1. SrAuAgO₂ in C2/c: MACE-MPA-0 (machine-learned potential) E_form -1.26 eV per atom
2. TiLa₂SrO₆ in R3̄: DFT-PBEsol hole effective mass (harmonic mean over directions) 1.537 m₀, G_H 47.92 GPa, Hill-averaged Young's modulus 124.7 GPa, elastic tensor component C11 221.2 GPa, elastic tensor component C12 94.51 GPa